Calculated properties

interstitial H near the interface of nitrided SiO2 on the polar faces of 4H-SiC, 4.7 Å into the 4H-SiC from interface 2, the C face, (000-1), of 4H-SiC against nitrided SiO2, bonded to 1 C at charge +1, bonded to 4 Si at charge -1
functional: TASK
remark: one site in one model; a metastable level in HSE06; the same calculation in HSE06 missed its lab check
E(+1/0) − EV in terms of the 4H-SiC valence band edge: 2.18 eV